Computed values

MVS predicts that ordered Mg0.5Cd0.5SnAs2 in I-4 has a calculated VBM–CBM gap of 1.5 eV.
DFT-LDA predicts that cubic KZnF3 (ε_biax = +3% in the (001) plane, all other strains zero) has a calculated VBM–CBM gap of 3.3 eV.
GW (G0W0 from r2SCAN) gives BeCd5S4Se2 in Cm a calculated VBM–CBM gap of 2.2 eV.
HSE06 hybrid DFT gives TlScF6 in R-3 a calculated VBM–CBM gap of 6.1 eV.
HISS predicts that Nb2Ru in P-3m1 (at 2 GPa) has a calculated VBM–CBM gap of 0.0 eV.
rMS-RPBEl predicts that TaRh2Zn in Fm-3m has a calculated VBM–CBM gap of 0.0 eV.
r2SCAN meta-GGA predicts that LiTiRhGe in F-43m has a calculated VBM–CBM gap of 1.3 eV.
r2SCAN meta-GGA predicts that Ru2PdPtO8 in Immm has a calculated VBM–CBM gap of 0.0 eV.